Calculated properties

largely disordered BaTi gate electrode on amorphous HfO2, interfacial oxygen 2 nm⁻² / DFT (r2SCAN) (remark: a learned potential made the glass) / workfunction of the detached gate metal 2.569 eV / ideal work of separation with unrelaxed surfaces 3.019 J m-2
Co3Ru gate electrode on amorphous HfO2 / DFT (r2SCAN) (remark: a learned potential made the glass) / workfunction of the detached gate metal 4.329 eV / ideal work of separation with unrelaxed surfaces 2.155 J m-2
crystalline Zr3MoC4 on amorphous Al2O3 with 4.5 O/nm² between them / DFT (r2SCAN) (remark: a learned potential made the glass) / workfunction of the detached gate metal 4.676 eV
largely disordered LaMo gate electrode on amorphous ZrO2, interfacial oxygen 2 nm⁻² / DFT (r2SCAN) (remark: a learned potential made the glass) / workfunction of the detached gate metal 2.801 eV / ideal work of separation with unrelaxed surfaces 4.069 J m-2
largely disordered BaTa gate electrode on amorphous HfSiO4 / DFT (r2SCAN) (remark: a learned potential made the glass) / workfunction of the detached gate metal 2.366 eV / ideal work of separation with unrelaxed surfaces 2.736 J m-2
BiPt gate electrode on amorphous Al2O3 / DFT (r2SCAN) (remark: a learned potential made the glass) / workfunction of the detached gate metal 3.866 eV / ideal work of separation with unrelaxed surfaces 0.153 J m-2
crystalline Pd3Zr gate electrode on amorphous HfSiO4, interfacial oxygen 4.5 nm⁻² / DFT (r2SCAN) (remark: a learned potential made the glass) / workfunction of the detached gate metal 4.827 eV / ideal work of separation with unrelaxed surfaces 2.547 J m-2
crystalline NbRu gate electrode on amorphous HfO2 / DFT (r2SCAN) (remark: a learned potential made the glass) / workfunction of the detached gate metal 4.113 eV / ideal work of separation with unrelaxed surfaces 3.172 J m-2
crystalline HfNbN2 on amorphous HfSiO4 / DFT (r2SCAN) (remark: a learned potential made the glass) / workfunction of the detached gate metal 4.874 eV / ideal work of separation with unrelaxed surfaces 0.814 J m-2
crystalline Zr3TiC4 gate electrode on amorphous HfSiO4, interfacial oxygen 4.5 nm⁻² / DFT (r2SCAN) (remark: a learned potential made the glass) / workfunction of the detached gate metal 4.339 eV
AlBa gate electrode on amorphous HfO2 / DFT (r2SCAN) (remark: a learned potential made the glass) / workfunction of the detached gate metal 2.343 eV / ideal work of separation with unrelaxed surfaces 1.979 J m-2
crystalline TaZr gate electrode on amorphous HfSiO4, interfacial oxygen 2 nm⁻² / DFT (r2SCAN) (remark: a learned potential made the glass) / workfunction of the detached gate metal 3.350 eV / ideal work of separation with unrelaxed surfaces 2.480 J m-2
crystalline HfC gate electrode on amorphous HfO2, interfacial oxygen 7 nm⁻² / DFT (r2SCAN) (remark: a learned potential made the glass) / workfunction of the detached gate metal 5.096 eV
crystalline Hf3VN4 gate electrode on amorphous Al2O3, interfacial oxygen 2 nm⁻² / DFT (r2SCAN) (remark: a learned potential made the glass) / workfunction of the detached gate metal 4.748 eV / ideal work of separation with unrelaxed surfaces 3.632 J m-2
crystalline NbAlC2 on amorphous HfSiO4 / DFT (r2SCAN) (remark: a learned potential made the glass) / workfunction of the detached gate metal 4.289 eV / ideal work of separation with unrelaxed surfaces 1.873 J m-2
crystalline IrOs gate electrode on amorphous Al2O3, interfacial oxygen 4.5 nm⁻² / DFT (r2SCAN) (remark: a learned potential made the glass) / workfunction of the detached gate metal 6.066 eV / ideal work of separation with unrelaxed surfaces 1.666 J m-2